{"formula": "LaBC(100) surface", "sg": "I4mm", "case": "9.9 Å film", "xc": "DFT-r2SCAN", "E_surf [J m-2]": 0.93}
{"formula": "MnP-type NiSi(100) surface", "sg": "Pnma", "case": "5.1 Å film", "xc": "PET-OMat-S (machine-learned potential)", "E_surf [J m-2]": 1.96}
{"formula": "NbSSe", "sg": "P63mc", "case": "two-dimensional (2D) nanosheet, 2 layers", "xc": "DFT (LDA)", "D(E) averaged from about 0.2 eV below to about 0.2 eV above EF [states/eV per atom]": 0.904}
{"formula": "Pt2GeSi", "sg": "Pmn21", "xc": "DFT-PBEsol", "D(E) averaged from about 0.4 eV below to about 0.4 eV above EF [states/eV per atom]": 0.253}